Calculated properties

According to HSE06 (partly with r2SCAN force constants) + T-matrix and Boltzmann transport, As_Si in Si (silicon) (q = +1, n_def = 1 × 10²⁰ cm⁻³, no scattering by free carriers) (remark: the same calculation in r2SCAN missed its lab check on dopants that give free carriers) has a phonon thermal conductivity at room temperature with the defect's mass mismatch but unchanged force constants of 108 W/(m K) and a lattice thermal conductivity at room temperature with defect scattering from force-constant changes only of 167 W/(m K). According to r2SCAN+rVV10, the reaction Bi (adatom) + Ge (top layer) → Bi (top layer) + Ge (adatom) (incorporation of an adatom) on clean Si(001)-2×1, with its top layer of Ge (lateral cell size 2.36 nm²) (remark: not checked against measurements) has an incorporation energy (negative if favourable) of -0.24 eV. According to RPBE//rev-vdW-DF2, the conversion of surface-bound Me-amd and HCOOH into surface-bound HMe-amd and HCOO on ruthenium (0001) (HMe-amd: N,N'-dimethylacetamidine, Me-amd: N,N'-dimethylacetamidinate) (remark: not checked against measurements) has a reaction energy for separately adsorbed reactants and products of -0.43 eV. According to ωB97M-V//ωB97X-D3(BJ), dissociative electron attachment to gas-phase FeF2(CO)3 yielding F⁻ and FeF(CO)3 (remark: not checked against measurements; far from the other functionals; a ground state's spin is unsure) has a thermochemical threshold Eth(0 K) of 0.89 eV. At the RPBE//rev-vdW-DF2 level, the surface reaction RhH(PF3)4(a) → RhH(PF3)3(a) + PF3(a) on Si-terminated MnP-structured RhSi(011) (axes b < a < c) (remark: the reactant is unbound in this method, so this means little) shows an Ea from the adsorbed reactant of 1.01 eV. At the RPBE//rev-vdW-DF2 level, the reaction Ir(cyclo[CH2CHCHCHCHCH])* → Ir* + cyclo[CH2CHCHCHCHCH]* on Ir(111) (remark: this method puts whole depositions too far uphill) shows a reaction energy for separately adsorbed reactants and products of 0.91 eV. According to r2SCAN+rVV10, the band of the antisymmetric Si-O stretch of O bonded to two Si (one mode per cell) at the reacting site after the step O-H* + SiH2I2 → O-SiH2I* + HI on α-cristobalite SiO2(101) surface with 4.9 single silanol groups per nm² (A_cell = 1.6 nm²) (remark: not checked against measurements; the product may have lower forms) has an IIR per cell (E ⊥ surface) of 300 km/mol. According to r2SCAN-D4//ωB97X-D3(BJ), dissociative electron ionisation of an isolated SnHF2 molecule giving neutral SnHF, F⁺ and 2 outgoing electrons (remark: not checked against measurements) has a thermochemical threshold Eth(0 K) of 21.23 eV. At the rev-vdW-DF2 on r2SCAN+rVV10 geometries level, the reaction Hf-N + H2O → Hf-OH + H-N of one molecule with one Hf-N bond in Hf2Si2O5N2 with an amorphous structure (at one 2.08 Å bond picked for a low transition state and for a low product, with the attacked Hf bonded to 3 N and 2 O, and the leaving N to 1 Si and 2 Hf at angles of 97° and 117° to the bond) (remark: barely checked against measurements; a learned potential made the glass; other bonds change too; probably about 0.2 eV too low, to judge by coupled cluster on molecules; the search is unsure in glasses with a metal; includes the molecule's move from another atom, where it may react more easily; the attacked bond doesn't fully break) shows an E_act with respect to the molecule's most favorable state next to the bond of 0.12 eV. At the r2SCAN-D4//ωB97X-D3(BJ) level, the gas-phase dissociation RhH2Cl → RhH2 + Cl (remark: not checked against measurements; a species has a lower, rearranged form) shows a ΔE_diss(0 K) of 3.28 eV. According to optB88-vdW//rev-vdW-DF2, Si-terminated PtSi(011) bearing a SiCl adlayer (axes b < a < c) (lateral cell area: 1.58 nm²) (remark: not checked against measurements; lies above a mixture of thinner and denser layers in rev-vdW-DF2) has an average formation energy per adsorbate at a coverage of 5.1 nm⁻², relative to gas-phase SiH4, HCl and H2 of -1.28 eV. At the r2SCAN on r2SCAN+rVV10 geometries level, one N2 molecule in hydrogenated amorphous silicon carbon nitride (SiCN:H) with 39 at.% H (model composition Si36N22C28H54) (at the bottleneck of one simulation cell, centered 1.94 Å from the nearest atom of the unperturbed glass, shortest guest–host contact N···H 2.20 Å) (remark: not checked against measurements; the glass is a bond-switching model; a lower path may be missing) shows an Ea for permeation (highest transition state on the easiest route through the glass vs. the free gas) of 0.73 eV and an ETS − E_min for diffusion (TS: highest point of the easiest path through the glass, min: lowest-energy site) of 0.65 eV. According to ωB97M-V//ωB97X-D3(BJ), gas-phase elimination of an atomic oxygen anion from MoO2HCl⁻ to leave Mo(O)HCl (remark: not checked against measurements; unsure, as CCSD(T) disagrees) has a D(0 K) of 7.15 eV. At the RPBE//rev-vdW-DF2 level, the SiH2(CH3)2 adsorbate on Mo(110) (remark: the same calculation in rev-vdW-DF2 missed its lab check on binding energies; some starts fell apart, so it may be short-lived) shows a harmonic Gibbs free energy of adsorption at 10 Pa and 200 °C of 0.04 eV, a harmonic Gibbs free energy of adsorption at 10 Pa and 300 °C of 0.29 eV and a harmonic Gibbs free energy of adsorption at 10 Pa and 400 °C of 0.55 eV. At the transition-state theory on r2SCAN+rVV10 level, bis(ethylcyclopentadienyl)ruthenium adsorbed on a full inhibitor layer of bis(dimethylamino)dimethylsilane (bound by SiMe2(NMe2)2 → SiC4H12N* + C2H6N*; 1.3 per nm²) on W(110) (clean surface) (slab cell with a surface area of 1.48 nm²) (remark: not checked against measurements; with estimated vibrations) shows a kB T² d ln k_des/dT for molecular desorption at 250 °C of 0.65 eV, a lg(A/s⁻¹) for desorption of the undissociated molecule, T = 250 °C of 18.2, a log10 k_des (k_des in s⁻¹) for desorption of the intact molecule at 150 °C of 10.4, a log10 k_des (k_des in s⁻¹) for desorption of the intact molecule at 250 °C of 12.0 and a log10 k_des (k_des in s⁻¹) for desorption of the intact molecule at 350 °C of 13.0. At the B2GP-PLYP-D3(BJ)//ωB97X-D3(BJ) level, the gas-phase dissociation RuF3(NH2) → RuF2(NH2) + F (remark: not checked against measurements; a ground state's spin is unsure) shows a ΔE_diss(0 K) of 3.41 eV.